First-principles data

Calculations on C on As's site next to interstitial H in zinc-blende AlAs (F-43m) (charge 0, atom: As with 4 Al at 2.40 to 2.48 Å, 3.5 Å from the defect) with PBEsol ΔSCF on r2SCAN geometries (remark: such values missed their lab check; one k-point can split like atoms by about 0.3 eV) yield a ΔEB(As 3d) relative to the perfect crystal of 0.22 eV.
With r2SCAN ΔSCF, we obtain for As on B's site next to As on B's site in cubic BAs (F-43m) (charge 0, atom: As with 2 B at 1.97 Å and 4 As at 2.39 to 2.79 Å, bonded to the defect's own As) (remark: such values missed their lab check; one k-point can split like atoms by about 0.3 eV; less sure, as charge may have moved towards the hole) a ΔEB(As 3d) relative to the perfect crystal of -1.49 eV and a screening contribution to the As 3d binding-energy shift with respect to the pristine crystal of -0.65 eV.